Simulation summary

With r2SCAN+rVV10, we obtain for PbGa2GeS6 (space group #43) a density of 4.30 g/cm3, a formation energy with respect to competing phases of 33 meV per atom and an energy of cohesion of 3.83 eV atom⁻¹. When it is measured, the density is 4.26 g/cm³ (orthorhombic, calculated from X-ray cell).

With DFT-r2SCAN, we obtain for CuCd2GaTe4 (space group #121) a density of 5.79 g/cm3, a formation energy with respect to competing phases of 25 meV per atom and an energy of cohesion of 2.68 eV atom⁻¹.

With DFT-r2SCAN, we obtain for W2FeB2 (space group Immm) a density of 14.30 g/cm3, a formation energy with respect to competing phases of 16 meV per atom, an energy of cohesion of 6.96 eV atom⁻¹ and a density of states at the Fermi level of 0.41 per eV per atom.

Calculations on Ca2As3 (space group #13) with DFT-r2SCAN yield a density of 4.21 g/cm3, a formation energy with respect to competing phases of 7 meV per atom and an energy of cohesion of 3.59 eV atom⁻¹.

Calculations on Cu3Zn (space group #187) with DFT-r2SCAN yield a density of 8.89 g/cm3, a formation energy with respect to competing phases of 51 meV per atom, an energy of cohesion of 3.31 eV atom⁻¹ and a density of states at the Fermi level of 0.31 per eV per atom.

With r2SCAN+U, we obtain for Ti2VO4 (space group #15) a density of 4.44 g/cm3 and a formation energy with respect to competing phases of 54 meV per atom.

With rev-vdW-DF2, we obtain for BiSe2 (space group C2/m) a density of 7.31 g/cm3 and a formation energy with respect to competing phases of 25 meV per atom.

Calculations on cubic SrCl2 with DFT-r2SCAN yield a density of 3.08 g/cm3, a formation energy with respect to competing phases of -270 meV per atom and an energy of cohesion of 4.32 eV atom⁻¹. When it is measured, the density is 3.052 g/cm³ (cubic, 298 K) and the cohesive energy is 295.2 kcal/mol.

Calculations on Ba2IrN2 (space group #139) with DFT-r2SCAN yield a density of 7.28 g/cm3, a formation energy with respect to competing phases of 33 meV per atom, an energy of cohesion of 4.80 eV atom⁻¹ and a density of states at the Fermi level of 0.59 per eV per atom.

Calculations on LiTaO2 (space group #194) with DFT-r2SCAN yield a density of 9.63 g/cm3, a formation energy with respect to competing phases of -28 meV per atom and an energy of cohesion of 6.39 eV atom⁻¹.

With r2SCAN+rVV10, we obtain for MgZn2Te3 (space group #9) a density of 4.99 g/cm3, a formation energy with respect to competing phases of 14 meV per atom and an energy of cohesion of 2.78 eV atom⁻¹.

Calculations on Ca3PCl3 (space group #221) with r2SCAN+rVV10 yield a density of 2.37 g/cm3, a formation energy with respect to competing phases of -29 meV per atom and an energy of cohesion of 4.38 eV atom⁻¹.

With DFT-r2SCAN, we obtain for Ra6Ca7H26 (space group #12) a density of 4.09 g/cm3, a formation energy with respect to competing phases of 73 meV per atom and an energy of cohesion of 2.69 eV atom⁻¹.

With DFT-r2SCAN, we obtain for SrZn2N2 (space group P-3m1) a density of 6.10 g/cm3, a formation energy with respect to competing phases of -5 meV per atom and an energy of cohesion of 3.29 eV atom⁻¹.

Calculations on pyrite-type PbO2 (space group Pa-3) with r2SCAN+rVV10 yield a density of 10.38 g/cm3, a formation energy with respect to competing phases of 22 meV per atom, an energy of cohesion of 3.94 eV atom⁻¹ and a density of states at the Fermi level of 0.04 per eV per atom. In the lab, PbO2 (P42/mnm) shows a cohesive energy of 970.7 kJ/mol (298 K). In the lab, PbO2 (plattnerite, P42/mnm) shows a density of 9.63 g/cm³ (calculated from X-ray cell).

Calculations on HfNb3 (space group #225) with DFT-r2SCAN yield a density of 10.06 g/cm3, a formation energy with respect to competing phases of 83 meV per atom and a density of states at the Fermi level of 1.71 per eV per atom.

With r2SCAN+rVV10, we obtain for Cs2AgNbS4 (space group #70) a density of 3.89 g/cm3, a formation energy with respect to competing phases of -35 meV per atom and an energy of cohesion of 4.21 eV atom⁻¹.

With DFT-r2SCAN, we obtain for ZrBeB (space group #187) a density of 5.23 g/cm3, a formation energy with respect to competing phases of 19 meV per atom, an energy of cohesion of 5.86 eV atom⁻¹ and a density of states at the Fermi level of 0.35 per eV per atom.

With DFT-r2SCAN, we obtain for Mn2Fe21B6 (space group #225) a density of 7.35 g/cm3, a formation energy with respect to competing phases of 52 meV per atom, an energy of cohesion of 5.00 eV atom⁻¹ and a density of states at the Fermi level of 0.69 per eV per atom.

Calculations on Sr3SnI2 (space group #71) with DFT-r2SCAN yield a density of 4.30 g/cm3, a formation energy with respect to competing phases of 21 meV per atom and an energy of cohesion of 3.20 eV atom⁻¹.

Calculations on Cu2Ga2Te3S (space group #5) with DFT-r2SCAN yield a density of 5.68 g/cm3, a formation energy with respect to competing phases of 31 meV per atom and an energy of cohesion of 3.31 eV atom⁻¹.

With DFT-r2SCAN, we obtain for CsSrH3 (space group #221) a density of 3.23 g/cm3.

With r2SCAN+rVV10, we obtain for Ag2I3Br (space group P21/m) a density of 5.74 g/cm3 and an energy of cohesion of 2.24 eV atom⁻¹.

Calculations on CaTiO3 (space group #148) (spin polarisation off) with DFT-r2SCAN yield a density of 3.73 g/cm3 and an energy of cohesion of 6.46 eV atom⁻¹. Experiment gives CaTiO3 (perovskite, Pnma) a density of 4.05 g/cm³ (synthetic).